Computed values

At the transition-state theory on optB88-vdW//r2SCAN+rVV10 (no better than guessing on published processes) level, the initial uptake of MoO2Cl2 after the inhibitor butylphosphonic acid (100 Pa; a layer with a one-molecule gap in each cell wherever it stays) on bare Ru(0001) vs. a-HfO2 (6.7 OH/nm²) (precursor partial pressure 10 Pa) (remark: r2SCAN+rVV10 missed its lab check on sticking probabilities; first steps on ideal surfaces, not a film's selectivity; one patch of a glass that a learned potential made; the limits are for a further step that takes 1 s or no time; this approach missed its lab check on selectivity; uptake on HfO2 is rough) shows a log10 uptake-rate ratio, Ru(0001) over HfO2, at 250 °C (lower bound) of 0.1 and an upper bound of log_10(r_Ru(0001)/r_HfO2), r = uptake rate, at 250 °C of 2.9.